Simulation summary

crystal & symmetry & system & theory & result \\
\hline
Pt$_{2}$Pd$_{3}$ & I4/mmm & Au$_\text{Pd}$ (next to 8 Pd and 4 Pt), 1 in 15 & SOGGA & density of states within about 0.4 eV of the Fermi level 1.619 states/eV per atom \\
MoPb3O8 & Immm & - & r2SCAN & density of states within about 0.4 eV of the Fermi level 0.216 states/eV per atom \\
Cr$_{23}$C$_{6}$ & Fm$\bar{3}$m & Zr$_\text{Cr}$ (12-fold site), 1 in 23 & r2SCAN & density of states within about 0.4 eV of the Fermi level 0.809 states/eV per atom \\
D022 TaAl3 & I4/mmm & Fe substituting for Al (site 1 of 2), 1 in 27 & HSE06 & density of states within about 0.4 eV of the Fermi level 0.164 states/eV per atom; spin polarisation near the Fermi level -4.44 %; net spin moment of the cell 3.992 μB; largest spin moment on one atom 3.438 μB \\
TaVPd$_{2}$ & P4mm & - & PBEsol & density of states within about 0.4 eV of the Fermi level 0.854 states/eV per atom; spin polarisation near the Fermi level 3.57 %; largest spin moment on one atom 0.101 μB; energy of mixing from TaPd and VPd in the P4/nmm structure 12.00 meV/atom \\
Hf3IrAl3Si2 & P31m & Ge substituting for Si, 1 in 6 & HSE06 & density of states within about 0.4 eV of the Fermi level 0.446 states/eV per atom \\
HfZr$_{6}$N$_{7}$ & C2/m & neutral O$_\text{i}$, 28-atom cell & PBEsol & density of states within about 0.4 eV of the Fermi level 0.278 states/eV per atom \\
A15 Mo$_{3}$Pt & - & Co$_\text{Pt}$, 1 in 8 & r2SCAN & density of states within about 0.4 eV of the Fermi level 0.962 states/eV per atom; spin polarisation near the Fermi level -6.73 %; net spin moment of the cell 2.858 μB; largest spin moment on one atom 1.864 μB \\
Ti2RuNiGe2 & Pmn21 & In substituting for Ge (next to 1 Ni, 3 Ru and 5 Ti), 1 in 8 & LDA & density of states within about 0.4 eV of the Fermi level 0.724 states/eV per atom \\
MgPd$_{2}$Cu & P4/mmm & neutral C$_\text{i}$, 32-atom cell & r2SCAN & density of states within about 0.4 eV of the Fermi level 0.267 states/eV per atom \\
Mg$_{5}$Zn$_{3}$ & P6$_{3}$/mcm & Au$_\text{Mg}$ (8-fold site), 1 in 20 & PBEsol & density of states within about 0.4 eV of the Fermi level 0.333 states/eV per atom \\
Au$_{5}$Ag$_{5}$Al$_{2}$ & C2/m & Ni$_\text{Al}$, 1 in 6 & HSE06 & density of states within about 0.4 eV of the Fermi level 0.247 states/eV per atom \\
NiCo2Te4 & I41/amd & neutral Co vacancy, 28-atom cell & PBEsol & density of states within about 0.4 eV of the Fermi level 0.525 states/eV per atom \\
Ti$_{5}$Pd$_{2}$NiSi$_{8}$ & Pm & - & r2SCAN & density of states within about 0.4 eV of the Fermi level 0.420 states/eV per atom \\
TaNb$_{2}$WP$_{4}$ & Pmm2 & Ti$_\text{Nb}$ (site 2 of 2), 1 in 8 & HISS & density of states within about 0.4 eV of the Fermi level 0.260 states/eV per atom \\
Mn$_{4}$LiCo$_{7}$Si$_{4}$ & Immm & close pair & PBEsol & density of states within about 0.4 eV of the Fermi level 0.402 states/eV per atom; spin polarisation near the Fermi level 60.87 %; net spin moment of the cell 36.01 μB; largest spin moment on one atom 2.922 μB; interaction energy of the pair (negative for attraction) 0.304 eV \\